Simulation summary

Pd2TaP2 (P-3m1, No. 164)
functional: M11-L
DOS near EF (about ±0.2 eV): 0.469 states/eV per atom

SiGe9 (I-4m2, No. 119), -1.6% axial strain in the [110] direction
functional: hybrid DFT (HSE06)
remark: without LO-TO splitting
highest Γ-point phonon frequency: 407 1/cm

MoTi (Amm2, No. 38)
functional: hybrid DFT (HSE06)
calculated band gap: 0.00 eV

PbSrBa2Te4 (P2/m, No. 10)
functional: DFT (r2SCAN)
mean distance d_avg of the 6 nearest atoms from the Te site: 3.425 Å

Ag6N2O6SeS (R3, No. 146)
functional: DFT (r2SCAN)
unit-cell parameter a: 8.357 Å
c-axis lattice parameter: 11.53 Å
volumetric mass density: 6.301 g/cm3
mean nearest-neighbour (NN) spacing: 1.805 Å

Sc2SbO2 (I4/mmm, No. 139)
functional: DFT (PBEsol)
cell volume per atom: 16.1 Å^3/atom

CaLaCoNi (Amm2)
functional: optB88-vdW
DOS near EF (about ±0.2 eV): 0.699 states/eV per atom
average electron speed at the Fermi level: 2.176 10⁵ m/s

Cd2CsBO3BrCl (R3, No. 146)
functional: hybrid DFT (HSE06)
formation energy: -1.77 eV/atom